{"compound": "elemental silicon", "system": "Cu–C complex (Cuᵢ–C(Si)), net spin 1 μB at charge 0 and 0 μB at charge -1, in a metastable form at charge 0", "method": "r²SCAN", "remark": "one charge is never the lowest (negative U); the pair isn't bound at some charges; one vibration describes it poorly; such barriers missed their lab check, and real ones can be far lower", "classical barrier for electron capture at charge state 0 (configuration-coordinate diagram) [eV]": 0.03, "Marcus barrier for electron capture in charge state 0 [eV]": 0.01, "nonradiative hole capture barrier in the Marcus approximation, charge state -1 before capture [eV]": 0.03}
{"compound": "α-Al2O3", "space_group": "R-3c", "system": "interstitial Co, net spin 0 μB at charge -1 and 1 μB at charge -2", "method": "HISS", "remark": "a lower electronic state was found; the carrier changes its orbital on the way; one vibration describes it poorly; such barriers missed their lab check, and real ones can be far lower", "classical barrier for electron capture at charge state -1 (configuration-coordinate diagram) [eV]": 0.81}
{"compound": "wurtzite GaN", "space_group": "P63mc", "system": "Tc on Ga's site, net spin 1 μB at charge +1 and 0 μB at charge 0", "method": "HSE", "remark": "such barriers missed their lab check, and real ones can be far lower", "classical barrier for electron capture at charge state +1 (configuration-coordinate diagram) [eV]": 0.07, "Marcus barrier for electron capture in charge state +1 [eV]": 0.06, "nonradiative hole capture barrier in the Marcus approximation, charge state 0 before capture [eV]": 1.77}
{"compound": "m-hafnium(IV) oxide", "system": "substitutional Si on the Hf site, net spin 1 μB at charge +1 and 0 μB at charge 0", "method": "r²SCAN", "remark": "such barriers missed their lab check, and real ones can be far lower", "classical barrier for electron capture at charge state +1 (configuration-coordinate diagram) [eV]": 1.37}